{"formula": "amorphous In-Ga oxide (In:Ga = 1:1)", "case": "O atom (bonded to 3 Ga; 3.40 Å from the defect) at an O vacancy holding two H (charge +2; as one H on metal and a hydroxyl; the missing O was bonded to 3 Ga; nearest metals Ga at 1.9 Å, Ga at 2.0 Å, Ga at 2.4 Å, In at 3.3 Å and Ga at 3.3 Å)", "xc": "HSE06 on r²SCAN geometries", "remark": "such values missed their lab check; a learned potential made the glass", "¹⁷O quadrupole coupling C_Q (eQV_zz/h) [MHz]": 6.20}
{"formula": "amorphous In-Zn oxide (In:Zn = 5:1)", "case": "O atom (bonded to 3 In and 1 Zn; 3.27 Å from the defect) at interstitial H (charge +1; as a hydroxyl; nearest metals In at 2.5 Å, In at 2.6 Å, In at 2.7 Å, In at 2.8 Å and In at 3.2 Å)", "xc": "r²SCAN", "remark": "such values missed their lab check; a learned potential made the glass", "¹⁷O quadrupole coupling C_Q (eQV_zz/h) [MHz]": 1.38, "η (EFG)": 0.70}
{"formula": "a-InGaZnO (In:Ga:Zn = 1:3:2)", "case": "O atom (neighbours Ga at 1.90 Å (which has 4 O), Zn at 2.10 Å (4 O), In at 2.22 Å (5 O), In at 2.26 Å (6 O); 2.76 Å from the defect) at an O vacancy (charge +2; the missing O was bonded to 2 In, 1 Ga and 1 Zn; nearest metals Zn at 2.2 Å, In at 2.3 Å, In at 2.3 Å, Ga at 2.9 Å and Ga at 3.2 Å)", "xc": "HSE06 on r²SCAN geometries", "remark": "such values missed their lab check; a learned potential made the glass", "¹⁷O quadrupole coupling C_Q (eQV_zz/h) [MHz]": 3.84, "η (EFG)": 0.54}
{"formula": "a-InGaZnO (In:Ga:Zn = 4:1:1)", "case": "O atom (bonded to 2 In and 2 Ga; 2.75 Å from the defect) at an O vacancy holding one H (charge +1; as H on metal; the missing O was bonded to 2 In and 1 Ga; nearest metals Ga at 1.7 Å, In at 2.4 Å, In at 2.6 Å, In at 3.3 Å and In at 3.6 Å)", "xc": "HSE06 on r²SCAN geometries", "remark": "such values missed their lab check; a learned potential made the glass", "¹⁷O quadrupole coupling C_Q (eQV_zz/h) [MHz]": -1.27}
{"formula": "amorphous InGaO_x (In/Ga = 2/1)", "case": "O atom (bonded to 3 In and 1 Ga at 1.86 to 2.38 Å), defect-free, quenched sample 8", "xc": "LAK on r²SCAN geometries", "remark": "such values missed their lab check; a learned potential made the glass; the sign means little, as η is near 1", "¹⁷O quadrupole coupling C_Q (eQV_zz/h) [MHz]": -2.12}
{"formula": "amorphous GaZnO_x (Ga/Zn = 2/1)", "case": "O atom (bonded to 2 Ga and 2 Zn; 2.78 Å from the defect) at interstitial H (charge -1; as H on metal; nearest metals Ga at 1.5 Å, Ga at 2.5 Å, Ga at 2.8 Å, Ga at 3.0 Å and Ga at 3.1 Å)", "xc": "r²SCAN", "remark": "such values missed their lab check; a learned potential made the glass; usually not the lowest form at this charge", "¹⁷O quadrupole coupling C_Q (eQV_zz/h) [MHz]": -4.25, "η (EFG)": 0.58}
{"formula": "a-InGaZnO (In:Ga:Zn = 2:1:3)", "case": "O atom (bonded to 2 In and 2 Zn at 1.93 to 2.25 Å), defect-free, quenched sample 6", "xc": "LAK on r²SCAN geometries", "remark": "such values missed their lab check; a learned potential made the glass; the sign means little, as η is near 1", "¹⁷O quadrupole coupling C_Q (eQV_zz/h) [MHz]": -2.31}
{"formula": "a-InGaZnO (In:Ga:Zn = 1:4:1)", "case": "O atom (bonded to 3 Ga; 3.02 Å from the defect) at an O vacancy (charge +2; the missing O was bonded to 2 Ga and 1 Zn; nearest metals Zn at 2.0 Å, Ga at 2.3 Å, Ga at 2.6 Å, In at 3.0 Å and Ga at 3.7 Å)", "xc": "HSE06 on r²SCAN geometries", "remark": "such values missed their lab check; a learned potential made the glass; includes a lasting rearrangement of the glass", "¹⁷O quadrupole coupling C_Q (eQV_zz/h) [MHz]": 4.26}
{"formula": "amorphous GaZnO_x (Ga/Zn = 1/1)", "case": "O atom (bonded to 2 Ga and 1 Zn; 2.52 Å from the defect) at interstitial H (charge -1; as H on metal; nearest metals Zn at 1.6 Å, Zn at 1.7 Å, Ga at 3.2 Å, Ga at 3.2 Å and Ga at 3.5 Å)", "xc": "LAK on r²SCAN geometries", "remark": "such values missed their lab check; a learned potential made the glass; usually not the lowest form at this charge; includes a lasting rearrangement of the glass", "¹⁷O quadrupole coupling C_Q (eQV_zz/h) [MHz]": -3.66}
{"formula": "amorphous InGaO_x (In/Ga = 1/2)", "case": "O atom (neighbours Ga at 1.82 Å (which has 4 O), Ga at 1.89 Å (5 O), Ga at 1.99 Å (5 O); 2.56 Å from the defect) at interstitial H (charge -1; as H on metal; nearest metals Ga at 1.5 Å, Ga at 2.5 Å, Ga at 3.0 Å, Ga at 3.1 Å and Ga at 3.3 Å)", "xc": "LAK on r²SCAN geometries", "remark": "such values missed their lab check; a learned potential made the glass; usually not the lowest form at this charge", "¹⁷O quadrupole coupling C_Q (eQV_zz/h) [MHz]": 4.07, "η (EFG)": 0.32}
{"formula": "non-crystalline InGaZnO4", "case": "O atom (bonded to 1 In, 1 Ga and 1 Zn; 2.84 Å from the defect) at an O vacancy with one H 4.2 Å away (charge -1; as H on metal; the missing O was bonded to 2 In, 1 Ga and 1 Zn; the metals nearest to the vacant site are In at 1.6 Å, In at 2.0 Å, Zn at 2.2 Å, Ga at 3.3 Å and Ga at 3.4 Å)", "xc": "HSE06 on r²SCAN geometries", "remark": "such values missed their lab check; a learned potential made the glass; metals trap two of the electrons, and in HSE06 such forms are almost never as stable as charge +1", "¹⁷O quadrupole coupling C_Q (eQV_zz/h) [MHz]": 4.24}
{"formula": "amorphous InGaO_x (In/Ga = 1/5)", "case": "O atom (neighbours Ga at 1.83 Å (which has 4 O), Ga at 1.89 Å (4 O), In at 2.18 Å (4 O); 3.29 Å from the defect) at interstitial H (charge -1; as H on metal; nearest metals In at 1.8 Å, Ga at 2.5 Å, Ga at 2.7 Å, Ga at 2.9 Å and Ga at 3.0 Å)", "xc": "HSE06 on r²SCAN geometries", "remark": "such values missed their lab check; a learned potential made the glass; usually not the lowest form at this charge", "¹⁷O quadrupole coupling C_Q (eQV_zz/h) [MHz]": 4.96, "η (EFG)": 0.77}
{"formula": "a-InGaZnO (In:Ga:Zn = 5:1:6)", "case": "O atom (bonded to 1 In and 2 Zn; to 2 In and 2 Zn without the defect; 3.30 Å from the defect) at an O vacancy (charge 0; the missing O was bonded to 2 In and 2 Zn; nearest metals In at 1.7 Å, Zn at 1.7 Å, In at 2.4 Å, Zn at 2.7 Å and Zn at 3.1 Å)", "xc": "HSE06 on r²SCAN geometries", "remark": "such values missed their lab check; a learned potential made the glass", "¹⁷O quadrupole coupling C_Q (eQV_zz/h) [MHz]": 1.18}
{"formula": "amorphous In-Ga-Zn oxide (In:Ga:Zn = 3:2:1)", "case": "O atom (bonded to 2 In and 1 Ga; 3.76 Å from the defect) at interstitial H (charge +1; as a hydroxyl; nearest metals In at 2.5 Å, In at 2.5 Å, In at 2.6 Å, In at 3.1 Å and Ga at 3.3 Å)", "xc": "HSE06 on r²SCAN geometries", "remark": "such values missed their lab check; a learned potential made the glass", "¹⁷O quadrupole coupling C_Q (eQV_zz/h) [MHz]": 4.71}
{"formula": "amorphous GaZnO_x (Ga/Zn = 5/1)", "case": "O atom (bonded to 2 Ga; 1.32 Å from the defect) at an O vacancy with two H 2.7 and 4.2 Å away (charge +2; as one H on metal and a hydroxyl; the missing O was bonded to 3 Ga; the metals nearest to the vacant site are Ga at 2.0 Å, Ga at 2.1 Å, Ga at 2.4 Å, Ga at 2.8 Å and Ga at 3.4 Å)", "xc": "HSE06 on r²SCAN geometries", "remark": "such values missed their lab check; a learned potential made the glass", "¹⁷O quadrupole coupling C_Q (eQV_zz/h) [MHz]": 5.08}
{"formula": "amorphous In-Ga oxide (In:Ga = 3:1)", "case": "O atom (bonded to 4 In; 2.79 Å from the defect) at an O vacancy holding one H (charge +1; as H on metal; the missing O was bonded to 3 In and 1 Ga; nearest metals In at 2.0 Å, In at 2.4 Å, Ga at 2.5 Å, In at 2.6 Å and In at 2.8 Å)", "xc": "LAK on r²SCAN geometries", "remark": "such values missed their lab check; a learned potential made the glass; includes a lasting rearrangement of the glass", "¹⁷O quadrupole coupling C_Q (eQV_zz/h) [MHz]": -2.36}
{"formula": "amorphous InZnO_x (In/Zn = 1/2)", "case": "O atom (bonded to 2 In and 2 Zn; to 1 In and 3 Zn without the defect; 2.46 Å from the defect) at an O vacancy holding one H (charge +1; as H on metal; the missing O was bonded to 1 In and 3 Zn; nearest metals Zn at 1.9 Å, Zn at 1.9 Å, In at 2.4 Å, Zn at 2.8 Å and In at 3.0 Å)", "xc": "r²SCAN", "remark": "such values missed their lab check; a learned potential made the glass; includes a lasting rearrangement of the glass", "¹⁷O quadrupole coupling C_Q (eQV_zz/h) [MHz]": -1.24, "η (EFG)": 0.83}
{"formula": "a-InGaZnO (In:Ga:Zn = 10:1:1)", "case": "O atom (bonded to 2 In and 1 Ga at 1.89 to 2.12 Å), defect-free, quenched sample 7", "xc": "r²SCAN with semicore states", "remark": "such values missed their lab check; a learned potential made the glass", "¹⁷O quadrupole coupling C_Q (eQV_zz/h) [MHz]": 4.08}
{"formula": "a-InGaZnO (In:Ga:Zn = 1:2:1)", "case": "O atom (bonded to 1 In, 1 Ga and 1 Zn; 3.73 Å from the defect) at an O vacancy (charge +2; the missing O was bonded to 1 In, 1 Ga and 2 Zn; nearest metals Ga at 2.5 Å, In at 2.6 Å, Zn at 2.6 Å, Zn at 3.4 Å and Ga at 3.5 Å)", "xc": "LAK on r²SCAN geometries", "remark": "such values missed their lab check; a learned potential made the glass", "¹⁷O quadrupole coupling C_Q (eQV_zz/h) [MHz]": 5.13}
{"formula": "amorphous GaZnO_x (Ga/Zn = 1/2)", "case": "O atom (bonded to 1 Ga and 3 Zn; 3.38 Å from the defect) at an O vacancy holding one H (charge +1; as H on metal; the missing O was bonded to 1 Ga and 2 Zn; nearest metals Ga at 1.8 Å, Zn at 1.9 Å, Zn at 2.6 Å, Zn at 3.4 Å and Ga at 3.4 Å)", "xc": "HSE06 on r²SCAN geometries", "remark": "such values missed their lab check; a learned potential made the glass", "¹⁷O quadrupole coupling C_Q (eQV_zz/h) [MHz]": -1.53}
{"formula": "amorphous In2O3", "case": "O atom (bonded to 4 In at 2.15 to 2.24 Å), defect-free, quenched sample 6", "xc": "LAK on r²SCAN geometries", "remark": "such values missed their lab check; a learned potential made the glass; the sign means little, as η is near 1", "¹⁷O quadrupole coupling C_Q (eQV_zz/h) [MHz]": -1.78}
{"formula": "non-crystalline Ga2O3", "case": "O atom (bonded to 3 Ga; 3.10 Å from the defect) at an O vacancy (charge +2; the missing O was bonded to 3 Ga; nearest metals Ga at 2.0 Å, Ga at 2.2 Å, Ga at 2.6 Å, Ga at 3.1 Å and Ga at 3.4 Å)", "xc": "r²SCAN", "remark": "such values missed their lab check; a learned potential made the glass", "¹⁷O quadrupole coupling C_Q (eQV_zz/h) [MHz]": 5.92, "η (EFG)": 0.35}
{"formula": "a-InGaZnO (In:Ga:Zn = 1:1:2)", "case": "O atom (bonded to 1 In, 1 Ga and 1 Zn at 1.82 to 2.11 Å), defect-free, quenched sample 7", "xc": "r²SCAN with semicore states", "remark": "such values missed their lab check; a learned potential made the glass", "¹⁷O quadrupole coupling C_Q (eQV_zz/h) [MHz]": 4.76}
{"formula": "a-InGaZnO (In:Ga:Zn = 2:1:2)", "case": "O atom (bonded to 2 In and 2 Zn; 3.51 Å from the defect) at an O vacancy (charge 0; the missing O was bonded to 3 In and 1 Zn; nearest metals In at 1.7 Å, Zn at 1.8 Å, In at 2.1 Å, In at 2.6 Å and Zn at 3.5 Å)", "xc": "r²SCAN", "remark": "such values missed their lab check; a learned potential made the glass", "¹⁷O quadrupole coupling C_Q (eQV_zz/h) [MHz]": 1.46, "η (EFG)": 0.56}
{"formula": "amorphous In-Ga-Zn oxide (In:Ga:Zn = 2:1:1)", "case": "O atom (bonded to 4 In; 2.50 Å from the defect) at an O vacancy with one H 2.6 Å away (charge -1; as H on metal; the missing O was bonded to 3 In; the metals nearest to the vacant site are In at 1.7 Å, In at 1.8 Å, In at 2.3 Å, In at 3.1 Å and Ga at 3.4 Å)", "xc": "r²SCAN", "remark": "such values missed their lab check; a learned potential made the glass; it may ionize in a larger cell; metals trap two of the electrons, and in HSE06 such forms are almost never as stable as charge +1", "¹⁷O quadrupole coupling C_Q (eQV_zz/h) [MHz]": 3.03, "η (EFG)": 0.86}
{"formula": "amorphous InZnO_x (In/Zn = 1/3)", "case": "O atom (bonded to 1 In and 3 Zn; to 1 In and 2 Zn without the defect; 3.98 Å from the defect) at interstitial H (charge -1; as a hydroxyl; nearest metals Zn at 2.3 Å, Zn at 2.4 Å, Zn at 2.5 Å, Zn at 2.5 Å and Zn at 2.5 Å)", "xc": "r²SCAN", "remark": "such values missed their lab check; a learned potential made the glass; it may ionize in a larger cell; metals trap two of the electrons, and in HSE06 such forms are almost never as stable as charge +1; the sign means little, as η is near 1", "¹⁷O quadrupole coupling C_Q (eQV_zz/h) [MHz]": 2.05, "η (EFG)": 0.99}
{"formula": "amorphous InZnO_x (In/Zn = 2/1)", "case": "O atom (bonded to 3 In and 1 Zn; 3.15 Å from the defect) at an O vacancy (charge 0; the missing O was bonded to 3 In; nearest metals In at 1.6 Å, In at 2.0 Å, In at 2.1 Å, Zn at 3.6 Å and Zn at 3.6 Å)", "xc": "r²SCAN", "remark": "such values missed their lab check; a learned potential made the glass", "¹⁷O quadrupole coupling C_Q (eQV_zz/h) [MHz]": 3.63, "η (EFG)": 0.11}
{"formula": "amorphous GaZnO_x (Ga/Zn = 1/5)", "case": "O atom (bonded to 1 Ga and 3 Zn at 1.86 to 2.15 Å), defect-free, quenched sample 3", "xc": "r²SCAN with semicore states", "remark": "such values missed their lab check; a learned potential made the glass", "¹⁷O quadrupole coupling C_Q (eQV_zz/h) [MHz]": 3.14}
{"formula": "a-InGaZnO (In:Ga:Zn = 2:3:1)", "case": "O atom (bonded to 2 In and 1 Ga; 3.45 Å from the defect) at an O vacancy holding one H (charge +1; as H on metal; the missing O was bonded to 2 In and 2 Ga; nearest metals Ga at 1.9 Å, Ga at 2.4 Å, In at 2.4 Å, In at 2.8 Å and In at 3.4 Å)", "xc": "HSE06 on r²SCAN geometries", "remark": "such values missed their lab check; a learned potential made the glass", "¹⁷O quadrupole coupling C_Q (eQV_zz/h) [MHz]": 4.83}
{"formula": "a-InGaZnO (In:Ga:Zn = 3:1:2)", "case": "O atom (neighbours Ga at 1.82 Å (which has 4 O), Zn at 2.00 Å (3 O), In at 2.11 Å (5 O), Zn at 2.24 Å (6 O); 2.41 Å from the defect) at an O vacancy holding one H (charge -1; as H on metal; the missing O was bonded to 1 In and 2 Zn; nearest metals Zn at 1.8 Å, In at 1.9 Å, Zn at 1.9 Å, In at 3.1 Å and Ga at 3.5 Å)", "xc": "r²SCAN", "remark": "such values missed their lab check; a learned potential made the glass; it may ionize in a larger cell; metals trap two of the electrons, and in HSE06 such forms are almost never as stable as charge +1; the sign means little, as η is near 1", "¹⁷O quadrupole coupling C_Q (eQV_zz/h) [MHz]": 2.32, "η (EFG)": 0.84}